With rev-vdW-DF2, we obtain for solid In(C9H11F6N2O)(Me)2 (C9H11F6N2O has SMILES CN(C)CCN=C(C=C([O-])C(F)(F)F)C(F)(F)F) (molecular crystal, SG P21/c, 4 f.u./primitive cell, disordered structure treated as ordered) (remark: this method missed its lab check on differences between like compounds; probably too high, as the crystal has no thermal expansion or disorder) a solid-to-vapor entropy change at 1 bar and 298 K of 233 J/(mol K).
With harmonic transition-state theory on r²SCAN+rVV10//rev-vdW-DF2, we obtain for *CH2C(O)CCO + *O → *CHC(O)CCO + *OH on Ir(211) (remark: the same calculation in rev-vdW-DF2 missed its lab check on barriers) a log10 of the forward rate coefficient in s⁻¹ per surface site at 200 °C, for unit coverages of the reactants of -4.8, a log10 of the forward rate coefficient in s⁻¹ per surface site at 300 °C, for unit coverages of the reactants of -1.8, a log10 of the forward rate coefficient in s⁻¹ per surface site at 400 °C, for unit coverages of the reactants of 0.4 and a log10(k_rev/s⁻¹) at 300 °C, per site at unit coverages of -1.9.
Calculations on yttrium incorporated on the hafnium sublattice in HfZrO4 (HZO) (Pc) (polar orthorhombic phase, Hf and Zr in alternate (001) planes, charge -1, atom: O with 1 Zr at 2.06 Å, 1 Hf at 2.07 Å and 1 Y at 2.16 Å, 2.2 Å from the defect) with PBEsol ΔSCF on r²SCAN geometries (remark: such values missed their lab check) yield an oxygen 1s core-electron binding energy minus its value at the same site in the defect-free lattice of -0.39 eV and an O 1s BE shift referenced to the mean over O sites in the pristine host of -0.61 eV.
Calculations on rearranged bare β-Ga2O3(010) after HBr adsorption to a coverage of 7.3 nm⁻² (A = 1.37 nm² per surface cell) with rev-vdW-DF2//r²SCAN+rVV10 (remark: a rebuilt layer, which a real surface needn't reach) yield a ΔV_vac relative to the unmodified surface, referenced to the bulk-like potential in the slab interior of 0.28 eV.
With r²SCAN ΔSCF on r²SCAN+rVV10 geometries, we obtain for a Cl atom (in ClMoO2; bonded to Mo) of the adsorbed product of the step O-H* + MoO2Cl2 → O-MoO2Cl* + HCl on fully OH-functionalized Si(111), one OH per top-layer atom (areal coverage of 0.87 per square nanometer) (remark: its lab check passed, but had no case like this; an idealized termination; the product may have lower forms; less sure, as electrons probably drifted into a level that the hole pulls down) a Cl 2p3/2 binding energy (referenced to the vacuum level of the adsorbate-free surface, calibrated to one measured line) of 204.08 eV.
Calculations on NiI2(ads) → NiI(ads) + I(ads) on Ni-terminated δ-Ni2Si(100) (axes b < a < c) with harmonic transition-state theory on optB88-vdW//rev-vdW-DF2 (remark: the same calculation in rev-vdW-DF2 missed its lab check on barriers; no saddle, as the path falls straight to the products) yield a log10 of the forward rate constant in s⁻¹ at 200 °C of 13.0, a log10 of the forward rate constant in s⁻¹ at 300 °C of 13.1, a log10 of the forward rate constant in s⁻¹ at 400 °C of 13.0 and a log10(k_rev/s⁻¹) at 300 °C, per site at unit coverages of 10.3.
With RPBE-D3//r²SCAN+rVV10, we obtain for atomic O adsorbed on GaAs(100)-(2×2), ending in As dimers with one H each (coverage 0.78 per nm², reacted: OH (with H from the surface, on As)) (remark: not checked against measurements; other products may be lower) a reactive adsorption energy E_ads vs. gas-phase adsorbate (more negative = stronger binding) of -4.88 eV.
With r²SCAN+rVV10, we obtain for the reaction 1/2 F2(g) → F(surface) on initially clean Cu(111) after adsorption of 18.2 F atoms per nm² (A = 0.66 nm² per surface cell) (remark: this method missed its lab check; a rebuilt layer, which a real surface needn't reach) a ΔEr averaged over coverage from 0 to this value of -2.89 eV and a mean differential reaction energy over the coverage step from 13.7 per nm² to this coverage of -2.62 eV.